We ran r2SCAN on orthorhombic Mg6ZnSn (Amm2, orthorhombic) and found that its Drude plasma energy ħΩ_p is 5.98 eV, its rms band velocity at the Fermi level is 8.82 ×10⁵ m/s, its electrical resistivity times electron MFP is 12.9 ×10⁻¹⁶ Ω m², its minimum plasma frequency is 5.87 eV, its plasma frequency along the direction where it is highest is 6.17 eV and its product of resistivity and electron mean free path along the most favourable axis is 12.5 ×10⁻¹⁶ Ω m².